Fe2Co3Sn (P4/nmm) | r2SCAN meta-GGA | volume 13 Å^3/atom
CaGa5Si3 (P21/m) | r2SCAN meta-GGA | ρ 4.34 g/cc | decomposition energy (negative if stable) 81 meV atom⁻¹ | crystal binding energy relative to isolated atoms 3.52 eV per atom | DOS(E_F) 0.21 per eV per atom